Simulation summary

crystal	symmetry	functional	atomic volume [Å^3/atom]
ScSn$_2$	I4$_1$/amd, No. 141	DFT (r2SCAN)	24